compound; symmetry; case; method; remark; result
Al(dmap)Cl adsorbed on Al/Cu-terminated η2-CuAl(001) (axes b < c < a); -; dmap: 1-dimethylamino-2-propoxide; rev-vdW-DF2; -; "net charge of the adsorbed species by Bader analysis -0.73 e; ΔΦ (after minus before adsorption) at one adsorbate per 1.23 nm² -1.51 eV; highest harmonic wavenumber of the adsorbate 3054 cm-1"
ferroelectric orthorhombic hafnium oxide; -; O interstitial (O_i), overall spin moment 1 μB when the defect charge is +1, 0 μB when it is 0; HISS; one charge is never the lowest (negative U); "generalized coordinate change ΔQ, charge states +1/0 3.20 amu^½ Å; largest atom displacement on changing charge state, +1/0 0.20 Å"
rearranged form of bare β-Ga2O3(010), then modified (O replaced by 2 F: 0.7 per nm²); -; recoil ejection of GaF from the surface, whole GaF group kicked away from the surface along its normal, ligands shared with neighbours included, 3 Ga-O and 1 F-Ga surface bonds, Ga 0.53 Å below the topmost atom, 1.37 nm² slab cell at 0 K; r²SCAN; -; "average Ga-O bond length to the surface before the kick 1.82 Å; pre-recoil F–Ga bond distance between the kicked species and the surface 1.90 Å; pre-kick Ga-F bond length in the group 2.10 Å; total QTAIM charge of the group prior to recoil 1.14 e; q(Ga) of the kicked atom (Bader partitioning, before recoil) 1.88 e; mean Bader charge on the bonded Ga neighbors before the kick 1.98 e"
Ge; Fd-3m; ordered alloy with Ga on 1 of 16 Ge sites, neutral Ge15Ga cell of symmetry F-43m, in shear on (111) along [11-2], other stresses relaxed; GGA-PBEsol; -; "true shear stress τ at γ = 21% 4.67 GPa; true shear stress τ at γ = 24.5% 4.74 GPa; true shear stress τ at γ = 28% 4.67 GPa; true shear stress τ at γ = 31.5% 4.47 GPa"